[HSE06] (100) strontium cobalt tungstate surface [I4/m, #87], 11.0 Å thick film (remark: not the ground state): net magnetic moment μ = 0.30 μB/atom